Crystal; Symmetry; Case; Method; Remark; Result
Mn2SbPSe6; R3; biaxially strained by +1.2% in the (0001) plane; rVV10; -; net magnetization 0.80 μB/atom
K3NaTe2O6; P-3; (0001) in-plane biaxial strain of -3.6%, no out-of-plane cell relaxation; MACE-MPA-0 (machine-learned potential); -; "energy difference ΔE with respect to the unstrained lattice 13.46 meV per atom; average in-plane normal stress (+ tensile, − compressive) -3.352 GPa"
W2S3Se; Cm; biaxially strained by -1% in the (100) plane; PET-OMAD-S+D3(BJ) (machine-learned potential); -; "energy difference ΔE with respect to the unstrained lattice 3.463 meV per atom; average in-plane normal stress (+ tensile, − compressive) -3.237 GPa"
PdFe; Pm-3m; -; DFT-LDA; not the ground state; "crystal density 10.35 g/cm3; average nearest-neighbour interatomic distance 2.567 Å; length of lattice vector a 2.964 Å; Pd-site bond length averaged over the 8 nearest neighbours 2.567 Å"
AgLiSe; P4/mmm; -; r2SCAN meta-GGA; doubtful: it includes the strain energy of another functional's geometry; enthalpy of formation -0.53 eV per atom
HfW7N8; Cmmm; -; GGA-PBEsol; -; near-Fermi-level density of states (DOS, window half-width ≈ 0.4 eV) 0.503 states/eV per atom
Hf2S2SeTe; P3m1; -; r2SCAN+rVV10; -; near-Fermi-level density of states (DOS, window half-width ≈ 0.2 eV) 0.186 states/eV per atom
Pb2BiTaO6; P4/mmm; -; GGA-PBEsol; -; frequency of the lowest Γ-point optical mode (negative values denote imaginary frequencies) -212.3 cm^-1
HfZrN; Cmmm; -; WC; -; near-Fermi-level density of states (DOS, window half-width ≈ 0.2 eV) 0.467 states/eV per atom
InGaAlN3; P3m1; -; GGA-PBE; -; volume per atom 12.8 A^3/atom
LuAgV4O12; P-1; biaxially strained by -1% in the (001) plane; GGA-PBEsol; -; "longest O–neighbour distance in the first coordination sphere 2.010 Å; lattice strain Δd/d_0 of the (001) planes 0.570 %"
CdZnO2; P-4m2; biaxially strained by +1.2% in the (001) plane; GGA-PBEsol; -; "energy difference ΔE with respect to the unstrained lattice 0.765 meV per atom; average in-plane normal stress (+ tensile, − compressive) 0.759 GPa"